Simulation summary

Within GGA-PBEsol, Li4NH (I41/a) is found to have a formation energy of -0.43 eV/atom.
tetragonal Sr₂ZrHfO₆ (#123) was studied in LDA (remark: doubtful), where its hole mass (harmonic mean over directions) equals 1.199 m_e.